Computed values

| Crystal | System | Functional | Remark | ΔH of reaction at 298 K [kJ mol⁻¹] |
|---|---|---|---|---|
| the gas-phase ligand exchange Ir(MeCp)(cod) + AlH3 → IrH(cod) + AlH2(MeCp) | cod: 1,5-cyclooctadiene | PW6B95-D3(BJ)//ωB97X-D3(BJ) | not checked against measurements | 134.5 |